Q: What does PBEsol give for Ta5B2Ge (Fmmm)?
A: The DOS near EF (about ±0.4 eV) is 0.339 states/eV per atom.

Q: What does HISS give for tetragonal SrIr2Ge2 (I4/mmm)?
A: The DOS near EF (about ±0.2 eV) is 0.191 states/eV per atom.

Task: estimate the r2SCAN+D3(BJ) result for a free-standing 2D crystal of monoclinic ZrICl (C2/m) (2-layer).
Answer: cleaving energy 0.30 J/m2

Q: What does r²SCAN give for the neutral germanium vacancy in monoclinic PbGeP2O8 (C2/c) (48 atoms per supercell, pure elements as reference)?
A: The ΔEf is 12.17 eV.

Q: What does WC give for a (11-20)-oriented trigonal KRhSe2 surface (P-3m1) (slab thickness = 9.6 Å) (remark: doubtful: it includes the strain energy of another functional's geometry)?
A: The surface energy is 0.78 J/m2.

Task: estimate the HSE12s result for a sheet of WMo2S5Te (Cm) (3 layers).
Answer: computed VBM–CBM gap 0.29 eV

Q: What does optB88-vdW give for orthorhombic HfZr2N (Immm) (remark: doubtful: it includes the strain energy of another functional's geometry)?
A: The ΔEf is -1.05 eV atom⁻¹.

Task: estimate the r²SCAN result for monoclinic SrCaMg4O6 (C2/m).
Answer: computed VBM–CBM gap 4.08 eV

Q: What does HSE06 give for a (101)-oriented tetragonal La3W2N6 surface (I4/mmm) (slab thickness = 7.8 Å)?
A: The computed VBM–CBM gap is 0.00 eV.

Q: What does LDA give for Ti6CoCu5 (Cmm2)?
A: The DOS near EF (about ±0.4 eV) is 0.764 states/eV per atom.

Q: What does HSE06 give for the (110) surface of TiAu2Al (Fm-3m) (11.3 Å film)?
A: The DOS near EF (about ±0.2 eV) is 0.522 states/eV per atom.

Q: What does r2SCAN+rVV10 give for a (11-20)-oriented rhombohedral BaReF6 surface (R-3m) (slab thickness = 3.7 Å)?
A: The surface energy is 0.40 J/m2.